Computed values

Gd,Ti-codoped m-Hf0.5Zr0.5O2 (P21/c), 6.25% Gd and 3.12% Ti per cation site, compensating V_O on 1.56% of O sites, σ = 0, single SQS configuration, Zr15Hf14Gd2TiO63 | DFT (LDA) | mean strain-clamped static permittivity, electronic plus ionic: 18.6 | smallest principal component of the clamped static dielectric tensor: 15.8 | intermediate principal static dielectric constant (strain-clamped): 19.1 | largest principal static dielectric constant at fixed strain: 21.0
polar orthorhombic (Pca21) ZrO2 with Ca on 6.25% of the cation sites and Nb on 12.5% of the cation sites, stress-free, one quasi-random Zr26Nb4Ca2O64 cell | r²SCAN+rVV10 | mean strain-clamped static permittivity, electronic plus ionic: 28.3 | clamped static relative permittivity along a (long axis): 22.8 | clamped static relative permittivity along b: 32.5 | ε33^S (static, polar axis c): 29.6
polar orthorhombic (Pca21) HfO2 with N on 3.12% of the anion sites and compensating vacancies on 1.56% of the O sites, (001)-oriented layer strained 0% along both in-plane axes, Hf32O61N2 cell | DFT-r2SCAN (remark: not checked against measurements) | mean strain-clamped static permittivity, electronic plus ionic: 21.4 | static dielectric constant perpendicular to the film plane at constant strain: 22.2 | mean electronic dielectric constant: 4.78 | clamped static relative permittivity along a (long axis): 19.3 | clamped static relative permittivity along b: 22.7 | ε33^S (static, polar axis c): 22.2
polar orthorhombic ZrO2 (space group Pca2_1) with 6.25% of the cations replaced by V and 3.12% of the anions replaced by N, σ = 0, single SQS configuration, Zr30V2O62N2 | DFT-PBEsol | mean strain-clamped static permittivity, electronic plus ionic: 28.5 | clamped static relative permittivity along a (long axis): 23.9 | clamped static relative permittivity along b: 30.6 | ε33^S (static, polar axis c): 30.9